According to PBEsol, the band of the O-H stretch of hydrogen-bonded OH bonded to Si (one mode per cell) at the reacting site after the step O-SiMe3* + ZrCl4 → O-ZrCl3* + SiMe3Cl (earlier: SiMe3(NMe2) binds at O-H and loses NMe2 as HNMe2) on α-cristobalite SiO2(101) surface with 4.9 single silanol groups per nm² (simulation cell of 1.6 nm²) (remark: the product may have lower forms) has an average bond length for the stretching mode of 0.986 Å.